Simulation summary

crystal & symmetry & case & theory & calculated E$_{gap}$ [eV] & measured \\
\hline
CaPtO$_{3}$ (calcium platinum oxide) & No. 63 & - & HSE06 & 3.02 & - \\
LaRhP (lanthanum rhodium phosphide) & No. 109 & - & PBEsol & 0.00 & band gap 0 eV (a metal, no gap) \\
LiNbO2 & P63/mmc & -3% uniaxial strain along [11-20] & HSE06 & 2.21 & - \\
Cd2 Se3 Te1 Zn2 & No. 6 & +2.25% shear strain between [001] and [010] & M08-HX & 4.15 & - \\
tungsten & No. 223 & +1% uniaxial strain along [110], other dimensions held & HSEsol+SOC & 0.00 & unstrained W (β, Pm-3n): band gap 0 eV (a metal, no gap) \\
MgPtNiAl & F-43m & - & LAK & 0.00 & - \\
K$_{2}$TiRuC$_{6}$ (potassium titanium ruthenium carbide) & No. 225 & - & OFR2 & 0.00 & - \\
Ta4Nb3 & P6/mmm & - & SCAN & 0.00 & - \\